DFT-r2SCAN predicts that magnesium substituting for beryllium in Sr3BeN2O (space group P4/mmm, #123) (1 in 4) has a cell parameter a of 3.769 angstrom, a unit-cell edge length c of 8.738 angstrom, a mean distance between the dopant and its 2 nearest neighbours of 1.904 angstrom and a lattice volume change on a per-atom basis of 3.186 %.
DFT-r2SCAN predicts that SrLa5Au6 (space group C2/m) has a cell parameter a of 5.347 angstrom, a cell parameter along the b axis of 16.07 angstrom and a unit-cell edge length c of 7.530 angstrom.
DFT-r2SCAN predicts that TiNb2 (space group I4/mmm, #139) has a cell parameter a of 3.308 angstrom, a unit-cell edge length c of 9.699 angstrom, a crystallographic density Dx of 7.312 g/cc, a mean nearest-neighbor separation of 2.816 angstrom and a closest atom–atom distance of 2.787 angstrom.
DFT-PBEsol predicts that palladium substituting for silicon in Fe5Si3 (space group P63/mcm, #193) (8.33% Pd) has a cell parameter a of 6.687 angstrom, a unit-cell edge length c of 4.621 angstrom, a mean distance between the dopant and its 11 nearest neighbours of 2.521 angstrom and a lattice volume change on a per-atom basis of 2.471 %.
DFT-r2SCAN predicts that a substitutional aluminum impurity in hcp nickel (1 in 36) has a cell parameter a of 2.450 angstrom, a unit-cell edge length c of 4.065 angstrom, a mean distance between the dopant and its 12 nearest neighbours of 2.471 angstrom and a lattice volume change on a per-atom basis of 0.380 %.
DFT-r2SCAN gives iron substituting for copper in alpha-copper indium diselenide (12.5% Fe) a cell parameter a of 5.817 angstrom, a unit-cell edge length c of 11.68 angstrom, a mean distance between the dopant and its 4 nearest neighbours of 2.443 angstrom and a lattice volume change on a per-atom basis of 0.586 %.
r²SCAN+rVV10 predicts that Ti2MnSe6 (space group C2/m, #12) has a cell parameter a of 13.55 angstrom, a cell parameter along the b axis of 3.546 angstrom, a unit-cell edge length c of 8.638 angstrom, a crystallographic density Dx of 5.269 g/cc, a mean nearest-neighbor separation of 2.514 angstrom and a lattice parameter β (conventional cell) of 108.5 deg.
DFT-HSE06 predicts that cobalt substituting for gallium in Sr3Ga3Ge2NbO14 (space group P321, #150) (1 in 6) has a cell parameter a of 8.392 angstrom, a unit-cell edge length c of 5.125 angstrom, a mean distance between the dopant and its 4 nearest neighbours of 1.879 angstrom and a lattice volume change on a per-atom basis of -0.108 %.
DFT-r2SCAN predicts that strontium substituting for barium in BaMgAu (space group P-6m2, #187) (1 in 8) has a cell parameter a of 4.759 angstrom, a unit-cell edge length c of 4.751 angstrom, a mean distance between the dopant and its 12 nearest neighbours of 3.581 angstrom and a lattice volume change on a per-atom basis of -1.477 %.
DFT-r2SCAN predicts that CaPdPtGe2 (space group Cmme) has a cell parameter a of 6.093 angstrom, a cell parameter along the b axis of 6.123 angstrom and a unit-cell edge length c of 10.07 angstrom.
DFT-r2SCAN gives sodium substituting for indium in φ-AgIn2 (1 in 16) (remark: doubtful: the k-mesh, or the interpolation on it, may be too coarse) a cell parameter a of 6.875 angstrom and a unit-cell edge length c of 5.721 angstrom.
DFT-r2SCAN gives La2RuIr3 (space group P63/mmc, #194) a cell parameter a of 5.453 angstrom and a unit-cell edge length c of 8.842 angstrom.
DFT-r2SCAN gives ordered Ta0.75Nb1.25C (space group P3m1, #156) a cell parameter a of 6.249 angstrom and a unit-cell edge length c of 19.87 angstrom.
DFT-r2SCAN predicts that vanadium substituting for titanium (site 3 of 4) in ordered Hf0.125Zr0.375Ti0.5N (space group R3m, #160) (25% V) has a cell parameter a of 3.117 angstrom, a unit-cell edge length c of 60.61 angstrom, a mean distance between the dopant and its 6 nearest neighbours of 2.130 angstrom and a lattice volume change on a per-atom basis of -1.052 %.
DFT-r2SCAN predicts that Y4PdNi (space group C2/c, #15) has a cell parameter a of 8.894 angstrom, a cell parameter along the b axis of 13.35 angstrom, a unit-cell edge length c of 6.310 angstrom, a crystallographic density Dx of 5.638 g/cc, a mean nearest-neighbor separation of 2.823 angstrom and a lattice parameter β (conventional cell) of 125.0 deg.
DFT-r2SCAN predicts that iodine substituting for tellurium in NiIn2Te4 (space group I-4, #82) (1 in 20) has a cell parameter a of 6.122 angstrom, a unit-cell edge length c of 12.48 angstrom and a lattice volume change on a per-atom basis of 4.067 %.
DFT-r2SCAN gives Ag3VTe4 (space group P-43m) a cell parameter a of 6.409 angstrom.
DFT-r2SCAN predicts that tin substituting for aluminum (site 2 of 2) in InGa4Al2As7 (space group R3m, #160) (1 in 8) has a cell parameter a of 4.083 angstrom, a unit-cell edge length c of 69.59 angstrom, a mean distance between the dopant and its 4 nearest neighbours of 2.638 angstrom and a lattice volume change on a per-atom basis of 1.466 %.
DFT-r2SCAN predicts that Y4SbBi3 (space group P2/c, #13) has a cell parameter a of 7.708 angstrom, a cell parameter along the b axis of 8.903 angstrom, a unit-cell edge length c of 7.708 angstrom and a lattice parameter β (conventional cell) of 109.4 deg.
DFT-PBEsol gives PtSeTe (space group P21/m) a cell parameter a of 4.989 angstrom, a cell parameter along the b axis of 3.913 angstrom, a unit-cell edge length c of 6.751 angstrom, a crystallographic density Dx of 10.12 g/cc, a mean nearest-neighbor separation of 2.578 angstrom and a lattice parameter β (conventional cell) of 90.67 deg.
DFT-r2SCAN gives Zr6CoGa2 (space group P-62m, #189) a cell parameter a of 7.816 angstrom and a unit-cell edge length c of 3.368 angstrom.
r²SCAN+rVV10 predicts that WTiMo2Te8 (space group P-6m2) has a cell parameter a of 3.586 angstrom and a unit-cell edge length c of 28.21 angstrom.
DFT-PBEsol predicts that a (100) thin film of PdZrSb2 (about 8 Å thick (on the ordered crystal's own axes)) has a cell parameter a of 4.229 angstrom, a cell parameter along the b axis of 9.215 angstrom, a mean nearest-neighbor separation of 2.775 angstrom and a geometric thickness (center to center of the outermost atoms) of 6.835 angstrom.
DFT-r2SCAN predicts that IrSn (space group P-3m1, #164) has a cell parameter a of 3.987 angstrom and a unit-cell edge length c of 5.641 angstrom.